{"compound": "hafnium zirconate", "space_group": "Pc", "system": "Au replacing Hf, M_tot = 1 μ_B at q = -4, M_tot = 0 μ_B at q = -5, metastable state at q = -4", "method": "r2SCAN", "remark": "one charge is never the lowest (negative U); it has rearranged away from the named sites; an unsure charge correction; the host also self-traps holes; such energies were too low in their lab check", "vertical transition energy for radiative hole capture, initial charge state -5 [eV]": 1.82, "vertical absorption energy for exciting a valence band electron to the defect at charge -4 [eV]": 3.87}